A neutral He interstitial in NiAu4Ag in P4/mmm (24-atom cell) was studied in r2SCAN-L, where its average DOS within approximately ±0.4 eV of the Fermi level equals 0.597 states/eV per atom.
the scandium indium zinc selenide ScInZnSe3 in P2_1/m was studied in DFT (PBEsol), where its formation enthalpy equals -1.0 eV per atom.
Within r2SCAN+SOC, a neutral vacant C site (VC) (next to 3 Si and 1 W) in WTiSi3C5 in P3m1 (supercell size: 40 atoms) is found to have an average DOS within approximately ±0.4 eV of the Fermi level of 0.257 states/eV per atom.
the Ni-Pd-Sn compound Ni2PdSn4 in P1 was studied in hybrid DFT (HSE06) (remark: doubtful: it includes the strain energy of another functional's geometry), where its formation enthalpy equals -0.3 eV per atom.
Within DFT (r2SCAN), Ge-site Rh (RhGe) in ZnGeO3 ilmenite (1 out of 8) (remark: doubtful: the run may have ended in a false, metastable or unconverged electronic or spin state) is found to have a maximum site-projected spin moment of 0.508 μB.
Within hybrid DFT (HSE06), the Cs3ClBr2(10-10) surface in P-3m1 (d_slab = 17.4 Å) is found to have a computed VBM–CBM gap of 4.6 eV.
SnGe2Si5 in I-42m was studied in mBJ, where its energy at which optical absorption first reaches 10 per micrometre equals 2.556 eV, its reflectance R at λ = 589 nm equals 37.01 %, its real part of the complex refractive index at 589 nm equals 4.106, its optical constant k at λ = 589 nm equals 0.047, its real part of the complex refractive index at 193 nm equals 0.998 and its optical constant k at λ = 193 nm equals 2.587.
Within hybrid DFT (HSE06), the (11-20) surface of Hf2ZrN2 in R3m (8.0 Å film) is found to have a workfunction of 3.4 eV.
Pt9Ge5As in Cmcm (distant dopant pair) was studied in hybrid DFT (HSE06), where its average DOS within approximately ±0.4 eV of the Fermi level equals 0.296 states/eV per atom.
Within PET-OMat-S (machine-learned potential), In-site Pb (PbIn) in La-Zn-In compound LaZnIn in P6_3mc (1 out of 8) is found to have a ΔE_sub of 0.0 eV.
A neutral vacant Sn site (VSn) in CaLa2CSn in P4/mmm (supercell size: 30 atoms) was studied in DFT (r2SCAN), where its mean radial shift ⟨Δr⟩ of the defect's first neighbours (negative if inward) equals 0.082 Å and its largest host-atom relaxation distance equals 0.211 Å.
CsSrSb in P4/nmm was studied in PET-OMAD-S (machine-learned potential), where its bulk modulus equals 16 GPa.
Ru substituting for Fe in MnFe2Ga3 in Cmmm (1 in 12) was studied in DFT (PBEsol), where its average DOS within approximately ±0.4 eV of the Fermi level equals 0.688 states/eV per atom, its spin polarization near EF equals -1.50 %, its M_tot per cell equals 0.924 μB and its maximum site-projected spin moment equals 2.635 μB.
Within DFT (PBEsol), neutral interstitial N (N_{i}) in barium platinum gold arsenide BaPtAuAs2 in P4/nmm (30-atom cell, μi = μi(pure element)) is found to have a ΔEf of 2.1 eV.
Within DFT (r2SCAN), the (110) surface of YScIn2N4 in P4mm (11.7 Å film) is found to have a valence band maximum below the vacuum level of 4.0 eV.
Within MACE-MPA-0 (machine-learned potential), Mg2Cd2Se3Te in C2 is found to have a bulk modulus of 40 GPa.
the Ti-W-Ag-Al compound TiW2AgAl5 in Fmm2 was studied in DFT (PBEsol), where its a equals 4.633 Å, its b equals 13.48 Å, its lattice parameter c equals 8.869 Å, its mass per unit volume equals 7.891 g/cm3, its average nearest-neighbor distance equals 2.624 Å and its shortest interatomic distance equals 2.606 Å.
Be-site Co (CoBe) in wurtzite-derived BeSiN2 (1 out of 8) was studied in DFT (r2SCAN), where its M_tot per cell equals 3 μB and its maximum site-projected spin moment equals 2.342 μB.
Within r2SCAN+rVV10, a neutral vacant F site (VF) (site 1 of 3) in potassium iron silver fluoride KFeAgF6 in C2 (supercell size: 27 atoms) is found to have a M_tot per cell of 13 μB and a maximum site-projected spin moment of 4.082 μB.
Within PET-MAD-S 1.6 (machine-learned potential), Mg4N2HF in Imma is found to have a Debye temperature from elastic wave velocities of 661.0 K.
A (110)-oriented surface of Pd-Au-Cu compound Pd4AuCu in P4/mmm (d_slab = 11.7 Å) was studied in r2SCAN+SOC, where its average DOS within approximately ±0.2 eV of the Fermi level equals 1.215 states/eV per atom.
A (100)-oriented surface of Hf-Ti-Cu compound HfTiCu3 in P4/nmm (d_slab = 4.8 Å) was studied in MACE-MPA-0 (machine-learned potential), where its surface energy equals 1.8 J/m^2.
Within DFT (r2SCAN), a (100)-oriented surface of W-Pt compound WPt3 in Pmmn (d_slab = 9.1 Å) is found to have a workfunction of 5.4 eV.
Within hybrid DFT (HSE06), UIr2Ge2 in P4/nmm (remark: not the ground state) is found to have an average DOS within approximately ±0.2 eV of the Fermi level of 0.375 states/eV per atom, a spin polarization near EF of 15.84 % and a maximum site-projected spin moment of 2.156 μB.